r2SCAN+SOC run on WNb₄C₂N₃ [P6̄m2, #187], neutral antisite niobium on the tungsten sublattice, 40-atom cell, from the pure elements finished: energy of formation = -2.09 eV
HSE run on Ag2HgGeS3Se [Cm] finished: unit-cell edge length a = 8.106 Å, b-axis lattice constant = 7.997 Å, length of lattice vector c = 7.175 Å, theoretical density = 5.713 g/cc, average distance from each atom to its closest neighbor = 2.376 Å, lattice parameter β (conventional cell) = 123.9 degrees
rev-vdW-DF2 run on ZrHfI₂Br₂Cl₂ [C2, #5] finished: mixing energy relative to HfZrI₄Cl₂ and HfZrBr₄Cl₂ in the C2 structure = 0.245 meV per atom
HSE run on NiPd₂Pt₂Fe₄, slab cut parallel to the (100) plane, about 11 Å thick (on the ordered crystal's own axes), with Co for the outermost Pd finished: magnetization M = 1.87 Bohr magnetons per atom
GGA-PBEsol run on Ga₃Zn₂AuY₃ [P6̄2m, #189] finished: formation energy from the elements = -0.63 eV/atom
GGA-PBEsol run on InPtRhSc, slab cut parallel to the (100) plane, about 11 Å thick finished: electron work function = 4.04 eV
r2SCAN+rVV10 run on CuPtPd₅Co₄Fe [Pm, #6] finished: calculated band-gap energy = 0.00 eV
DFT-LDA run on GeSe [R3̄m, #166], two-dimensional structure, 1 layer finished: hole effective mass (harmonic mean over directions) = 0.240 m_e
OFR2 run on GaAu₂BaSi [P4/nmm, #129], neutral silicon vacancy, 30-atom cell, from the pure elements (remark: doubtful: it includes the strain energy of another functional's geometry) finished: energy of formation = 0.45 eV
GGA-PBEsol run on Al₃Cu₂Ru [P4/mmm, #123], (110) surface, 12.8 Å film finished: density of states within about 0.2 eV of the Fermi energy = 0.316 states/eV per atom
PBEsol+DMFT run on HfTiFeIr [F-43m] finished: maximum long-time d-shell magnetic moment in the paramagnetic phase = 0.948 μB, largest unscreened (instantaneous) d-shell local moment = 1.875 μB
HSE run on PbGe₂Br₆, neutral antisite lead on the germanium sublattice in a sheet, 27-atom cell finished: electron affinity = 3.85 eV